{"formula": "BiK2HCl6", "sg": "P1, no. 1", "xc": "r2SCAN+rVV10", "volume [Å³/atom]": 28.1}
{"formula": "CrLi4O4", "sg": "Cmcm, no. 63", "xc": "r2SCAN+U", "volume [Å³/atom]": 9.6}
{"formula": "AlHg2CsS4", "sg": "I222, no. 23", "xc": "r2SCAN+rVV10", "volume [Å³/atom]": 27.9}
{"formula": "Sr2GaAsN", "sg": "P21/m", "xc": "r²SCAN", "volume [Å³/atom]": 23.2}
{"formula": "Al3Ag", "sg": "P-1, no. 2", "xc": "r²SCAN", "volume [Å³/atom]": 16.4}
{"formula": "LaAsSe", "sg": "P21/m, no. 11", "xc": "r2SCAN+rVV10", "volume [Å³/atom]": 25.5}
{"formula": "CsAuPo", "sg": "Pmma", "xc": "r2SCAN+rVV10", "volume [Å³/atom]": 40.3}
{"formula": "CaNbRh2", "sg": "P4/mmm", "xc": "r²SCAN", "volume [Å³/atom]": 18.4}